Simulation summary

| crystal | case | method | remark | smallest-magnitude principal value of the ⁶⁹Ga hyperfine tensor [MHz] | intermediate-magnitude principal value of the ⁶⁹Ga hyperfine tensor [MHz] | ⁶⁹Ga principal hyperfine coupling constant (largest in magnitude) [MHz] |
|---|---|---|---|---|---|---|
| monoclinic Ga2O3 | Li(i)–Zn(Ga), charge +2, spin 1, on the Ga site with 4 O at a mean 1.84 Å, about Cs symmetry, nucleus: Ga with 4 O at 1.82 to 1.89 Å, 1.89 Å from the atom with the most spin, mean of 2 alike | hybrid DFT (HSE06) | the isotropic part lacks core polarization | -37.0 | -38.1 | -39.1 |